First-principles data

1. Zn2PbTe4 (space group I-42m): PET-OMAD-S (machine-learned potential) formation enthalpy -0.20 eV per atom
2. AlGaNAs (space group P3m1): PET-MAD-S 1.6 (machine-learned potential) formation enthalpy -0.35 eV per atom
3. alpha-WNbLiO6: HSE06 formation enthalpy -2.45 eV per atom
4. RbCs3OI2 (space group Immm): LDA formation enthalpy -1.62 eV per atom
5. potassium nickel lead oxide K2NiPbO4 (space group P2/m), FM spin arrangement: r2SCAN formation enthalpy -1.31 eV per atom
6. Al2NP (space group Cm): SCAN (remark: doubtful: it includes the strain energy of another functional's geometry) formation enthalpy -1.01 eV per atom
7. YFe2Al2 intermetallic (space group I4/mmm), FM spin arrangement: RPA@PBEsol (remark: doubtful: it includes the strain energy of another functional's geometry) formation enthalpy -0.16 eV per atom
8. C10H6Br2N2O4 (space group P-1): rVV10 formation enthalpy -0.32 eV per atom
9. Hf5PbC3Ge3 (space group P3m1): PBEsol formation enthalpy -0.02 eV per atom
10. C8O4Te2 (space group Pca21): PBEsol+D3(BJ) (remark: doubtful: it includes the strain energy of another functional's geometry) formation enthalpy 0.10 eV per atom
11. InSc2SbO6 (space group R3): WC formation enthalpy -2.60 eV per atom
12. VYNO (space group P4/mmm): TPSS (remark: doubtful: it includes the strain energy of another functional's geometry) formation enthalpy -1.80 eV per atom
13. indium gallium antimonide In4GaSb5 (space group I-4): r2SCAN+SOC formation enthalpy -0.24 eV per atom
14. Mg3MnN2O (space group P4/mmm): TM formation enthalpy -1.18 eV per atom
15. Hg4CdSe3STe (space group C2221): HSE06 formation enthalpy -0.37 eV per atom
16. CoReS4 (space group Cmmm): PET-OMat-S (machine-learned potential) formation enthalpy -0.17 eV per atom